DFT results

Calculations on gaseous VF (name: vanadium monofluoride) with ωB97X-D3(BJ) yield a distance between V and F of 1.791 Å.